Simulation summary

GaSb:Zn (10% GaAs, [Zn] = 10^20.6 cm⁻³, growth temperature 700 °C, anion share 0.8)
functional: VASP (PBEsol with hybrid band edges)
log10 of the holes per cm³: 20.52
supersaturation: 0.0947 eV

In₂PSb structure under an imposed strain of +0.6%
functional: VASP (mBJ)
radiative coefficient B: 0.214 10⁻¹⁰ cm³/s
log10 of the direct hole Auger coefficient Cp: -27.05 cm⁶/s
height of the lowest X or L valley: 0.529 eV

rock-salt LiCl (space group Fm-3m)
functional: r²SCAN
electronic permittivity by r2SCAN: 2.82
experimental value: electronic permittivity = 2.7 (rocksalt, long-wavelength electronic)

bismuth orthoborate (space group Cc, #9)
functional: r2SCAN+rVV10
binding energy of a hydrogen-like donor: 49.81 meV
orbital radius of a hydrogen-like donor: 7.2 Å
static permittivity that screens a point charge: 20.7

negatively charged NV center in diamond at a strain of (−0.4%, −0.4%, 0%)
functional: our DFT code (PBE)
zero-phonon line: 1.909 eV
radiative lifetime: 27.6 ns
Stark dipole along z: 2.97 D

WIr2 (space group Immm)
functional: r²SCAN
energy of formation: -0.2 eV/atom

TlGaF₆ (space group R-3, #148)
functional: GGA-PBEsol
net moment: 0.0 μB/atom

fluorite-type strontium bromide
functional: HSE
computed band gap: 5.4 eV

Ca₂AlNbO₆ (space group R-3, #148)
functional: r²SCAN
volume: 11 Å³/atom

ZrPtZn2 (space group Fm-3m)
functional: r²SCAN
net moment: 0.0 μB/atom

GaAs, doped with 10^18.2 cm⁻³ Zn, grown at 400 °C with anion share 0.6
functional: HSE (33% exact exchange) with PBEsol spin-orbit shift
acceptor level: 0.0236 eV

(001) surface of silicon after addition of 4 O and 1 H (geometry 775575)
functional: r²SCAN
energy from the start: -0.21 eV

Sc₂TcCo (space group Fm-3m, #225)
functional: r²SCAN
computed band gap: 0.0 eV

rubidium uranate (space group I4/mmm, #139)
functional: r²SCAN
density: 5.92 g/cm³
cohesive energy: 5.46 eV/atom

BaSn₂ (space group P-3m1, #164)
functional: GGA-PBE
computed band gap: 0.0 eV

MgNiSn (space group Pnma)
functional: r²SCAN
density: 6.05 g/cm³
energy above competing phases: -12 meV/atom
cohesive energy: 3.48 eV/atom
states at Fermi level: 0.40 per eV per atom